First-principles data

* c-boron nitride, Co-on-B substitution, charge -1, spin 3/2, about Td symmetry, nucleus: N with 4 B at 1.54 to 1.57 Å, 3.98 Å from the atom with the most spin, mean of 12 alike: DFT-HSE06 net p spin on the atom (in its PAW sphere) 0.004 electrons
* [Ca(C₂HO₄)(H₂O)₆]+ in water, dodecahedral, singlet, ligand bound by 2 carboxyl O, protonated at carboxyl O; ligand, in any protonation state: oxalate: B3LYP-D4/C-PCM with no outer waters shortest bond length from Ca to the ligand's carboxyl O 2.405 Å, longest bond length from Ca to the ligand's carboxyl O 2.573 Å, shortest bond length from Ca to water 2.444 Å, longest bond length from Ca to water 2.493 Å
* wurtzite BeO (P63mc), S migration by the interstitial mechanism, path: the lowest for long-range travel along one line, charge +2: DFT-PBEsol (remark: a rival form or path lies close; not checked against measurements) lowest principal value of the saddle's elastic dipole less the ground state's orientation average (positive if it expands the crystal) -4.3 eV, middle principal value of the saddle's elastic dipole less the ground state's orientation average (positive if it expands the crystal) 2.5 eV, highest principal value of the saddle's elastic dipole less the ground state's orientation average (positive if it expands the crystal) 9.2 eV
* clean CaO(100), reaction CaCl2(py)* + pyridine(g) → CaCl2(py)2* (py = pyridine) at a top Ca atom (originally bonded to 5 O), 1.37 nm^2 surface supercell: r²SCAN+rVV10 (remark: not checked against measurements; a state may be metastable; crowded by its periodic images) reaction energy of the ligand's uptake -0.08 eV
* Ru(0001)-(2×2) with 0.25 ML of O in hcp sites, F atom (bonded to C) of intact adsorbed CF2, coverage 0.99 × 10¹⁴ cm⁻²: r²SCAN ΔSCF on r²SCAN+rVV10 geometries (remark: not checked against measurements; at best metastable, as a reacted form is lower) core-level F 1s binding-energy shift (relative to F bonded to C in gaseous CF2, after adding the adsorbate-free surface's work function) -4.43 eV, initial-state part of the F 1s shift (relative to F bonded to C in gaseous CF2, after adding the adsorbate-free surface's work function) -0.96 eV, final-state (screening) part of the F 1s shift (relative to F bonded to C in gaseous CF2, after adding the adsorbate-free surface's work function) -3.47 eV
* m-zirconium oxide, N-on-O substitution, at the O site with 3 Zr neighbors (average distance 2.09 Å), spin moment 1 μB in the +4 charge state and 0 μB in the +3 charge state, with the +3 charge state in a metastable structure: DFT-HSE06 (remark: it has rearranged away from the named sites; one charge is never the lowest (negative U)) transition level above valence band (+4/+3) 1.84 eV, transition level below conduction band (+4/+3) 3.45 eV
* GaP (gallium(III) phosphide), Ir-on-Ga substitution, charge state +2: DFT-r2SCAN Bader charge of P (mean over 4 atoms 2.3 Å from the defect's centre) -0.45 e, Bader charge of Ga (mean over 11 atoms 3.9 Å from the defect's centre) 0.78 e
* gaseous S(OtBu)2, name: bis(tert-butoxo)sulfur: ωB97M-V//ωB97X-D3(BJ) (remark: not checked against measurements) vertical ionization energy 8.07 eV, adiabatic ionization energy 7.45 eV, adiabatic electron affinity 0.00 eV, anion vertical detachment energy 2.50 eV
* heavily doped InSb (F-43m) with 6.25% substitution of In by Si ([Si] = 9.0×10²⁰ cm⁻³), periodic dopant array, charge state q = 0, cell fixed to the undoped r2SCAN+rVV10 lattice, no SOC: HSE06 on r²SCAN geometries (remark: this method missed its lab check; the sampled k-points may miss some valleys) optical effective mass of the electrons 0.203 m_e, unscreened plasma energy 2.47 eV
* clean MgO(100) surface, ordered monolayer of the carboxylic acid C9H18O2 (R-COOH → RCOO* + H*, R = octyl, H* on a surface anion), packing density 3.25 molecules/nm², 2 per supercell: BEEF-vdW on rev-vdW-DF2 geometries (remark: not checked against measurements) reaction energy per molecule (from the uncoated surface and the gas, negative if favourable) -1.69 eV
* alpha-aluminium oxide (R3̄c), Zn-on-Al substitution, total magnetic moment 1 μB for q = 0 and 0 μB for q = -1: DD-r²SCAN (remark: such values missed their lab check) vertical emission energy if radiative (electron capture at charge 0) 6.57 eV, vertical photoionization energy (electron release from charge -1) 9.35 eV, vertical emission energy if radiative (hole capture at charge -1) 0.80 eV, vertical photoionization energy (hole release from charge 0) 3.58 eV
* substitutional Nb at a lattice site 5.2 Å below the ferromagnetic Ni(100) surface: rev-vdW-DF2 height of Nb above the clean surface's top atoms -5.14 Å, displacement of Nb from the lattice site 0.06 Å, distance from Nb to the nearest Ni 2.49 Å, Bader charge of Nb 1.18 e, change in the slab's magnetic moment -4.3 μB, largest displacement of a host atom 0.14 Å
* the transition state of the gas-phase protolysis Ta(CH3O)2(CH3)Cl2 + CH3OH → Ta(CH3O)3Cl2 + CH4, singlet path: ωB97X-D3(BJ) magnitude of the imaginary frequency 1342 cm-1, Ta-H distance (additional bond between the two reactants) 2.06 Å, Ta-H Mayer bond order (additional bond between the two reactants) 0.14, total Hirshfeld charge on the first reactant's atoms 0.00 e
* otherwise unpassivated Si(001)-2×1 surface, band of the wag of SiH2 bonded to two Ge (one mode per cell) at the reacting site before the step SiH2* → SiH* + H* (bridging neighbouring atoms of two dimers in one row (Ge and Ge)), supercell cross-section 2.4 nm²: r²SCAN+rVV10 (remark: not checked against measurements) infrared intensity (per cell, field normal to the surface) 0.0 km/mol
* Ti at the Σ5(001) twist GB in fcc Al, replacing Al, 2.51 solute atoms per nm²: LAK + Landauer transport (remark: the same calculation in r2SCAN missed its lab check on pure metals' clean boundaries; may not be converged) specific resistance added to the clean boundary's 0.291 fΩ m², specific resistance 0.594 fΩ m², mean electron reflection probability 46.0 %, Landauer conductance per area 0.7754 ×10¹⁵ S/m²
* Ta(110) with its terrace covered by 3.3 Cl per nm², etch step *TaOCl + *Cl → TaOCl2(g) (the Ta is an adatom, and takes Cl from the terrace), 1.23 nm^2 surface supercell: rev-vdW-DF2//r²SCAN+rVV10 (remark: not checked against measurements; a higher saddle may lie on the way; the open-shell product is less sure) overall barrier (largest rise from any state to a later one, desorption included) 5.12 eV